GGA-PBEsol run on tetragonal Bi3In4P (I4mm) finished: calculated Eg = 0.0 eV
PET-OMat-S (machine-learned potential) run on B20-type MnGe finished: atomic volume = 14 Å3/atom
r²SCAN run on rhombohedral Cr2Se3 (R-3), neutral O at an interstitial site, supercell of 30 atoms (remark: doubtful: the average over energy may be far from the value at the Fermi level itself, and can even change the other way) finished: DOS within ~0.4 eV of EF = 0.103 states/eV per atom
WC run on monoclinic Si2TeS3 (C2) finished: calculated maximum gap around the Fermi energy = 2.134 eV, calculated energy separation between the highest filled and lowest empty states = 2.134 eV
r²SCAN run on HfTiO4 (I41md), Nb substituting for Ti, 1 in 6 finished: total spin moment per cell = 0.999 μ_B, maximum atom-resolved spin moment = 0.277 μ_B
DFT-LDA run on trigonal Ga2PSb (P3m1) finished: atomic volume = 24 Å3/atom
GGA-PBEsol run on cubic AlFe3 (Fm-3m), neutral Al monovacancy, supercell of 32 atoms finished: DOS within ~0.4 eV of EF = 0.929 states/eV per atom, electron spin polarization in an energy window around EF = -18.10 %, total spin moment per cell = 49.09 μ_B, maximum atom-resolved spin moment = 2.361 μ_B
GGA-PBEsol run on orthorhombic AlScN2(010) slab (Pmmn), 6.5-Å-thick slab finished: valence band maximum below the vacuum level = 4.0 eV